* anti-CdCl2-type Cs2O [R-3m], (11-20) surface, 12.4 Å film: DFT-PBEsol specific surface energy 0.20 J/m2